Calculated properties

With r2SCAN, we obtain for HgZnSTe (space group R3m) an energy of formation of -0.4 eV/atom. With PBEsol, we obtain for O4 Ta1 Ti1 (space group P-4m2, no. 115) (P = 16 GPa) a lattice constant a of 3.401 Å, a lattice constant c of 4.866 Å, a density of 8.637 g/cm³, a mean distance to the nearest neighbour of 1.971 Å, a shortest distance from Ti to its first shell of neighbours of 1.975 Å and a longest distance from Ti to its first shell of neighbours of 1.975 Å. With PBE, we obtain for Li2SbNbO6 (space group P4/m) (remark: doubtful) a hole mass (harmonic mean over directions) of 1.631 m_e. With r2SCAN, we obtain for ordered W<sub>0.8</sub>Mo<sub>0.2</sub>C (space group Cm, no. 8) (P = 20 GPa) a volume of 10 Å³/atom. With PBE, we obtain for Hf2ZrGeO8 (space group Amm2) (remark: doubtful) a hole mass (harmonic mean over directions) of 1.906 m_e. With MEAM (force field), we obtain for CsCl-type NiAl (+1% equibiaxial strain in (001)) an energy relative to the unstrained cell of 0.750 meV/atom and a mean in-plane stress, positive in tension of 0.760 GPa. Calculations on Co3 Pr1 Si2 (space group Imma, no. 74) with PBE yield a lattice constant a of 6.857 Å, a lattice constant b of 9.297 Å and a lattice constant c of 5.358 Å. Calculations on an atomically thin sheet of Bi2 Ge1 Se1 Te3 with rSCAN (remark: doubtful) yield an electron affinity of 5.1 eV.